Within LDA, substitutional Pb on the Y site (Pb_Y) in fergusonite yttrium orthoniobate (space group C2/c, no. 15) (1 in 4) (remark: doubtful: it includes the strain energy of another functional's geometry) is found to have a substitution energy E_sub of 8.17 eV.
Within r2SCAN, substitutional Ni on the Pt site (Ni_Pt) (4-fold site) in Y2Pt3PdGe4 (space group C222, no. 21) (1 in 9) is found to have a substitution energy E_sub of 0.73 eV.
Substitutional P on the As site (P_As) (next to 6 Cr and 3 Ti) in TiCrAs (space group P-62m, no. 189) (1 in 9) was studied in r2SCAN, where its substitution energy E_sub equals -1.48 eV.
Within r²SCAN+rVV10, substitutional Ru on the Co site (Ru_Co) in CoAuSn2 (space group P-3m1, no. 164) (1 in 9) (remark: doubtful: it includes the strain energy of another functional's geometry) is found to have a substitution energy E_sub of -0.01 eV.
Substitutional Ga on the Al site (Ga_Al) in CrCuAl (space group P4/nmm, no. 129) (1 in 8) was studied in PET-OMAD-S (machine-learned potential), where its substitution energy E_sub equals 0.29 eV.
Substitutional Tl on the Cs site (Tl_Cs) in CsHIF7 (space group P-1, no. 2) (1 in 4) was studied in r2SCAN, where its substitution energy E_sub equals 2.58 eV.
Substitutional Pt on the Ru site (Pt_Ru) in Mo2Ru3Ni3 (space group P-6m2, no. 187) (1 in 9) was studied in r²SCAN+rVV10+SOC (remark: doubtful: it includes the strain energy of another functional's geometry), where its substitution energy E_sub equals -0.62 eV.
Substitutional Li on the Au site (Li_Au) in NbAu2 (space group Cmcm, no. 63) (1 in 24) was studied in r2SCAN, where its substitution energy E_sub equals 0.19 eV.
Within PET-OMat-S (machine-learned potential), substitutional Pt on the Co site (Pt_Co) (next to 4 Al, 4 Co and 4 Ta) in Ta2Co3Al3 (space group P-4m2, no. 115) (1 in 12) is found to have a substitution energy E_sub of -1.07 eV.
Li substituting for Zn in HfIr2Zn (space group Fm-3m) (1 in 8) was studied in rev-vdW-DF2 (remark: doubtful: it includes the strain energy of another functional's geometry), where its substitution energy E_sub equals 0.13 eV.
Substitutional Sn on the Ga site (Sn_Ga) in Zr5Co2Ga (space group I4/mcm, no. 140) (1 in 4) was studied in HSE06, where its substitution energy E_sub equals -0.09 eV.
Substitutional Bi on the Te site (Bi_Te) in Cu2CdSiS2Te2 (space group Fmm2, no. 42) (1 in 8) was studied in r2SCAN, where its substitution energy E_sub equals 1.52 eV.
In substituting for Hg (next to 1 S and 3 Se) in Hg3SSe2 (space group Cm) (1 in 18) was studied in PBEsol, where its substitution energy E_sub equals -0.46 eV.
Within HSE06, substitutional Be on the Sn site (Be_Sn) in RuSn2 (space group I4/mcm, no. 140) (1 in 16) (remark: doubtful: it includes the strain energy of another functional's geometry) is found to have a substitution energy E_sub of 1.31 eV.
Substitutional Si on the N site (Si_N) (site 1 of 5) in InAl5N5As (space group P3m1, no. 156) (1 in 15) was studied in vdW-DF3-opt1 (remark: doubtful: it includes the strain energy of another functional's geometry), where its substitution energy E_sub equals 4.33 eV.
Within r²SCAN+D3(BJ), Pt substituting for Zr in ZrO2 (space group P42/nmc) (1 in 16) is found to have a substitution energy E_sub of 10.68 eV.